Computed values

LAK gives Hf5ZrCO2 (Cm, #8) (remark: doubtful: it includes the strain energy of another functional's geometry) a Zr6CO2–Hf6CO2 mixing energy (P-31m endmembers as reference) of 0.307 meV atom⁻¹.